Computed values

| compound | functional | remark | theoretical electronic band gap ignoring tail states [eV] |
|---|---|---|---|
| amorphous As37Ga12Se22.9Te28.1 | HSE06 | a learned potential made the glass | 1.623 |
| amorphous Ga14Ge17S50Sb19 | r2SCAN+D3 | a learned potential made the glass | 1.684 |
| amorphous Ga12Ge22S19.7Se38.3Si8 | HSE06 | a learned potential made the glass | 2.464 |
| amorphous Ge5S10Se67Si18 | HSE06 | a learned potential made the glass | 2.739 |
| amorphous As27S39.4Se33.6 | HSE06 | a learned potential made the glass | 2.409 |
| amorphous Ge34Sb9Se43Si14 | HSE06 | a learned potential made the glass | 1.846 |
| amorphous Sb6Se23.2Si19Te51.8 | r2SCAN+D3 | a learned potential made the glass | 1.309 |
| amorphous As38Si11Se51 | HSE06 | a learned potential made the glass | 2.217 |
| amorphous As19Ge24Se34.3Si13Te9.7 | HSE06 | a learned potential made the glass | 1.833 |
| amorphous As6Sb17Te77 | HSE06 | a learned potential made the glass | 1.010 |
| amorphous Ge17S65Si18 | HSE06 | a learned potential made the glass | 3.264 |
| amorphous Ge27Ga15Si7Se51 | HSE06 | a learned potential made the glass | 2.132 |